{"compound": "BaPdAs2", "space_group": "Cmcm, orthorhombic", "system": "r2SCAN structure, axes c < a < b", "method": "r2SCAN + SOC + Boltzmann transport with a constant mean free path", "remark": "not checked against measurements", "three-axis average of the transverse orbital MR at a field-mean free path product of 100 T nm [%]": 2.4, "three-axis average of the transverse orbital MR at a field-mean free path product of 1000 T nm [%]": 54, "longitudinal orbital MR ratio [ρ(B) − ρ(0)]/ρ(0) at Bℓ = 100 T nm, three-axis mean [%]": 1.2, "longitudinal orbital MR ratio [ρ(B) − ρ(0)]/ρ(0) at Bℓ = 1000 T nm, three-axis mean [%]": 22}
{"compound": "amorphous oxide of In and Ga in the atomic ratio 1:1", "system": "O vacancy holding one H (charge 0; as H on metal; the missing O was bonded to 1 In and 2 Ga; nearest metals In at 1.6 Å, Ga at 2.0 Å, Ga at 2.7 Å, Ga at 3.5 Å and In at 3.7 Å)", "method": "r2SCAN meta-GGA", "remark": "not checked against measurements; a learned potential made the glass; this form is never the stable one in HSE06", "standard deviation of the full EPR spectrum due to In, Ga and H hyperfine splittings [mT]": 500.7, "standard deviation of the full EPR spectrum due to In, Ga and H hyperfine splittings excluding the largest-contributing nucleus [mT]": 10.4, "spin participation ratio (as a fraction of a cell of about 180 atoms)": 0.029}
{"compound": "amorphous indium gallium zinc oxide with an atomic ratio of In:Ga:Zn = 1:1:4", "system": "H atom (neighbours Zn at 1.66 Å (which has 3 O), Zn at 1.77 Å (3 O); nearest O at 2.65 and 2.78 Å) at an O vacancy holding two H (charge 0; as two H on metals; the missing O was bonded to 4 Zn; nearest metals Zn at 1.9 Å, Zn at 2.0 Å, Zn at 2.1 Å, Zn at 2.1 Å and Zn at 3.7 Å)", "method": "r2SCAN meta-GGA", "remark": "such values missed their lab check, which had only other elements; a learned potential made the glass; includes a lasting rearrangement of the glass", "C_Q (e²qQ/h) of ²H [MHz]": 0.051, "electric-field-gradient (EFG) asymmetry η": 0.47}
{"compound": "N on O's site in amorphous In-Ga-Zn oxide (In:Ga:Zn = 4:2:3)", "system": "at an O site originally bonded to Ga at 1.85 Å, In at 2.09 Å, In at 2.14 Å", "method": "HSE06 (relaxed in HSE06)", "remark": "a learned potential made the glass; not checked against measurements, and a related check on crystals missed; one site in one model; includes a lasting rearrangement of the glass", "Ec − ε(0/−) [eV]": 0.42, "ε(+/−) − Ev [eV]": 1.48, "ε(0/−) − Ev [eV]": 1.85}
{"compound": "diamond-cubic germanium", "space_group": "Fd-3m, cubic", "system": "substitutional P complexed with O in an interstitial position, in its lowest form at each charge", "method": "r2SCAN meta-GGA", "lowest principal value of the force dipole tensor at defect charge q = +1, Fermi level at the top of the valence band (positive when it dilates the crystal) [eV]": 0.1, "middle principal elastic dipole moment at charge +1, Fermi level at VBM (sign convention: positive expands the crystal) [eV]": 0.5, "most positive principal value of the elastic dipole tensor for charge state +1, Fermi level pinned at the VBM (positive for an expansive defect) [eV]": 13.3}
{"compound": "zinc-blende GeSi", "system": "Si-site In", "method": "r2SCAN meta-GGA", "unpaired electron number in the q = 0 state": 1, "unpaired electron number in the q = -1 state": 0.0, "In local moment for q = 0 (PAW sphere) [μB]": 0.06}
{"compound": "Ni_6 supported on the 0.25 ML (2×2) phase of hcp-bound O on Ru(0001)", "system": "unreacted with the surface", "method": "r2SCAN+rVV10", "remark": "this method missed its lab check; a larger cell may hold a lower, longer shape; rests on an intact structure that is metastable against reacting with the surface; the program warned about an electronic state; the slab's magnetism may be an artefact", "energy of the heaped or upright form less the flat-lying form [eV]": 0.77}
{"compound": "hydrogenated amorphous silicon nitride (SiN:H) with 20% H (modelled as Si44N62H26)", "system": "reaction Si-H + H2S → Si-SH + H2 of one molecule with one Si-H bond, at the bond with the lowest transition state found", "method": "PBE0-D3(BJ) on r2SCAN+rVV10 geometries", "remark": "barely checked against measurements; the glass is a bond-switching model; probably about 0.2 eV too low, to judge by coupled cluster on molecules", "activation energy relative to the molecule's lowest-energy state next to the bond [eV]": 1.82}
{"compound": "one Re atom on free-standing monolayer h-BN with a 21.8° tilt boundary of pentagons and heptagons, with B-B bonds", "system": "where it lands from below", "method": "r2SCAN+rVV10", "remark": "this method missed its lab check", "atom height above the monolayer mid-plane [Å]": -1.32}
{"compound": "amorphous indium gallium zinc oxide with an atomic ratio of In:Ga:Zn = 3:1:2", "system": "In atom (bonded to 5 O; 3.77 Å from the defect) at an O vacancy holding one H (charge +1; as H on metal; the missing O was bonded to 3 In and 1 Zn; nearest metals Zn at 2.0 Å, In at 2.2 Å, In at 2.5 Å, In at 2.5 Å and In at 3.6 Å)", "method": "r2SCAN meta-GGA", "remark": "such values missed their lab check, which had only other elements; a learned potential made the glass", "QCC C_Q for In-115 [MHz]": 323, "electric-field-gradient (EFG) asymmetry η": 0.69}
{"compound": "InGaZnO4 (amorphous)", "system": "In atom (neighbours O at 2.05, 2.07, 2.21 and 2.25 Å; H at 1.84 Å; nearest metal In at 3.08 Å; 1.84 Å from the defect) at an O vacancy holding one H (charge +1; as H on metal; the missing O was bonded to 2 In and 1 Zn; nearest metals In at 2.0 Å, In at 2.2 Å, Zn at 2.6 Å, Ga at 3.4 Å and Ga at 3.6 Å)", "method": "r2SCAN meta-GGA", "remark": "such values missed their lab check, which had only other elements; a learned potential made the glass; includes a lasting rearrangement of the glass", "QCC C_Q for In-115 [MHz]": -230, "electric-field-gradient (EFG) asymmetry η": 0.74}
{"compound": "the Hf adatom on Al/Hf-terminated CrB-type HfAl(001)", "system": "ideal cut", "method": "DFT (PBEsol)", "remark": "the same calculation in r2SCAN missed its lab check on pure metals' adatoms; its lowest form is Hf on Al's site plus Al adatom; this ideal face wouldn't be stable in equilibrium", "diffusion barrier Em along [100] [eV]": 1.54, "energy of the saddle point for diffusion in the [100] direction with respect to the unreconstructed defect [eV]": 0.33}